Computed values

1:1 complex of H-bond donor SiH₂ClSH with acceptor NH₂(SiH₃)
functional: B3LYP-D3(BJ)
increase in donor bond length Δr: 1.56 pm

1:1 complex of donor SiHCl₂OH with the N atom of N≡C(OCH₃)
functional: B3LYP-D3(BJ)
increase in donor bond length Δr: 1.74 pm

1:1 complex of H-bond donor SiH₃OH with acceptor SH(SiH₃)
functional: B3LYP-D3(BJ)
increase in donor bond length Δr: 0.848 pm